Calculations on monoclinic mercury platinum iodide (HgPt2I6) (P21/c) with r2SCAN+rVV10 yield a density of 6.76 g/cm³ and a cohesive energy of 2.59 eV/atom.
Calculations on monoclinic CaCdB2O5 (Pc) with DFT (r2SCAN) yield a density of 4.07 g/cm³, an energy above competing phases of 7 meV/atom and a cohesive energy of 5.86 eV/atom.
Calculations on tetragonal cesium iron mercury arsenide (CsFeHgAs) (P4/nmm) with DFT (PBE) yield a density of 6.68 g/cm³, an energy above competing phases of 23 meV/atom, a cohesive energy of 2.46 eV/atom and a states at Fermi level of 0.75 per eV per atom.
With r2SCAN+U, we obtain for Cr2TaO6 (P21) a density of 6.77 g/cm³.
Calculations on cubic manganese thorium oxide (Mn7ThO12) (Im-3) with DFT (r2SCAN) yield a density of 6.38 g/cm³, an energy above competing phases of 43 meV/atom, a cohesive energy of 5.48 eV/atom and a states at Fermi level of 0.18 per eV per atom.
Calculations on tetragonal lead lanthanum neodymium oxide (Pb3La2Nd4O6) (I4/mmm) with DFT (r2SCAN) yield a density of 7.44 g/cm³, an energy above competing phases of -27 meV/atom and a states at Fermi level of 0.30 per eV per atom.
With DFT (PBE), we obtain for cubic intermetallic LiCo2 (Fd-3m) a density of 5.48 g/cm³, an energy above competing phases of 167 meV/atom, a cohesive energy of 3.72 eV/atom and a states at Fermi level of 0.83 per eV per atom.
Calculations on tetragonal europium cadmium antimonide (EuCdSb2) (I4/mmm) with r2SCAN+rVV10 yield a density of 7.65 g/cm³, an energy above competing phases of 0 meV/atom, a cohesive energy of 3.05 eV/atom and a states at Fermi level of 0.39 per eV per atom.
Calculations on orthorhombic cesium platinum sulfide (Cs2Pt3S4) (Fmmm) with r2SCAN+rVV10 yield a density of 6.90 g/cm³, an energy above competing phases of -18 meV/atom and a cohesive energy of 4.46 eV/atom.
With r2SCAN+U+rVV10, we obtain for O3-NaVO2 a density of 4.25 g/cm³.
With DFT (PBE), we obtain for orthorhombic intermetallic ThFeNi2Pt2 (Cmmm) a density of 13.59 g/cm³, an energy above competing phases of 20 meV/atom, a cohesive energy of 5.93 eV/atom and a states at Fermi level of 0.56 per eV per atom.
Calculations on hexagonal praseodymium ruthenium boride (PrRu3B2) (P6/mmm) with DFT (PBE) yield a density of 9.42 g/cm³, an energy above competing phases of 33 meV/atom and a states at Fermi level of 0.63 per eV per atom.
Calculations on orthorhombic Rb2SbF5 (Cmcm) with DFT (PBE) yield a density of 3.86 g/cm³, an energy above competing phases of -43 meV/atom and a cohesive energy of 3.87 eV/atom.
With DFT (r2SCAN), we obtain for triclinic BaS2O7 (P-1) a density of 2.81 g/cm³, an energy above competing phases of 5 meV/atom and a cohesive energy of 4.73 eV/atom.
With DFT (PBE), we obtain for rhombohedral Np2AsTe (R-3m) a density of 10.23 g/cm³, an energy above competing phases of -17 meV/atom, a cohesive energy of 4.62 eV/atom and a states at Fermi level of 2.56 per eV per atom.
Calculations on CaSn2F6 (P42/m) with DFT (PBE) yield a density of 2.56 g/cm³ and a cohesive energy of 4.46 eV/atom.
Calculations on La5CAs3 (P63/mcm) (no spin) with DFT (r2SCAN) yield a density of 6.53 g/cm³, a cohesive energy of 5.21 eV/atom and a states at Fermi level of 0.632 per eV per atom.
Calculations on monoclinic AgGa2S3I (Cm) with r2SCAN+rVV10 yield a density of 4.62 g/cm³, an energy above competing phases of 24 meV/atom and a cohesive energy of 3.48 eV/atom.
Calculations on hexagonal calcium aluminum silicide (Ca3Al4Si2) (P-62m) with DFT (r2SCAN) yield a density of 2.25 g/cm³, an energy above competing phases of 27 meV/atom, a cohesive energy of 3.72 eV/atom and a states at Fermi level of 0.33 per eV per atom.
With r2SCAN+U, we obtain for Sr3Fe2O6 (Imm2) a density of 5.18 g/cm³ and a states at Fermi level of 0.06 per eV per atom.
Calculations on rhombohedral KNiP3O9 (R3) with r2SCAN+U yield a density of 2.70 g/cm³.
Calculations on orthorhombic uranium rhodium silicide (URhSi) (Pnma) with DFT (r2SCAN) yield a density of 11.31 g/cm³, an energy above competing phases of 14 meV/atom, a cohesive energy of 5.99 eV/atom and a states at Fermi level of 0.72 per eV per atom.
Calculations on Li5BiS4 (R-3m) with r2SCAN+rVV10 yield a density of 3.41 g/cm³, an energy above competing phases of 22 meV/atom and a cohesive energy of 3.53 eV/atom.
Calculations on orthorhombic ordered HfBr0.5Cl2.5 (Amm2) with r2SCAN+rVV10 yield a density of 4.78 g/cm³, an energy above competing phases of 37 meV/atom and a cohesive energy of 4.61 eV/atom.